formula & symmetry & system & functional & remark & result \\
\hline
Ti adatom on the Se side of free-standing monolayer Janus 2H-MoSSe & - & - & r²SCAN+rVV10 & the same atoms are lower as another defect; such values missed their lab check & transition level above valence band (+1/0) 0.94 eV; transition level below conduction band (+1/0) 0.73 eV; transition level relative to the vacuum level (+1/0) -4.94 eV; transition level above valence band (0/-1) 1.82 eV; transition level below conduction band (0/-1) -0.16 eV; transition level relative to the vacuum level (0/-1) -4.06 eV \\
β-Si$_{3}$N$_{4}$ & P6$_{3}$/m & Rh atom occupying a Si lattice site, net spin 1 μB at charge -4 and 0 μB at charge -5 & HSE06 & an unsure charge correction & transition level above valence band (-4/-5) 5.60 eV; transition level below conduction band (-4/-5) 0.17 eV \\
nearest-neighbor Cl_S–Cl_S pair on opposite sides of a free-standing 2H-MoS$_{2}$ monolayer & - & - & HSE06 & such values missed their lab check & transition level above valence band (+2/+1) 0.32 eV; transition level below conduction band (+2/+1) 1.91 eV; transition level relative to the vacuum level (+2/+1) -6.06 eV; transition level above valence band (+1/0) 1.24 eV; transition level below conduction band (+1/0) 0.99 eV; transition level relative to the vacuum level (+1/0) -5.14 eV \\
rhodium interstitial in amorphous SiO$_{2}$ & - & mean over cells' lowest sites & PBEsol on r²SCAN geometries & not checked against measurements; a learned potential made the glass; this method may prefer other sites; inside a band & transition level above valence band (+3/+2) -0.96 eV \\